Formula  Case  Method  Remark  Result
SiO2 on the polar faces of 4H-SiC  added P atom (bonded to 3 C at 1.89 to 1.91 Å; 0.6 Å into the 4H-SiC from the interface at the Si face (0001) of 4H-SiC) at a Si dangling bond (backed by three C) with P in place of the Si (charge 0; 0.6 Å into the 4H-SiC from the interface at the Si face (0001) of 4H-SiC) in a stack  HSE06 ΔSCF  atoms' shifts narrowly missed their lab check; one small model of the interface  P 2p3/2 core-electron binding energy (CEBE) from the 4H-SiC VBM, with one-line calibration to experiment 128.49 eV
HfO₂ on (001) silicon  added P atom (bonded to 2 Si at 2.20 to 2.21 Å with an angle of 104°; 0.4 Å into the Si from the interface) at a Si dangling bond (backed by two Si and one O) with P in place of the Si (charge -2; 0.4 Å into the Si from the interface) in a stack  r²SCAN ΔSCF on HSE06 geometries  atoms' shifts narrowly missed their lab check; one small model of the interface; includes a wider rearrangement of the stack  P 2p3/2 BE (vs. Si VBM, calibrated to one measured peak) 126.85 eV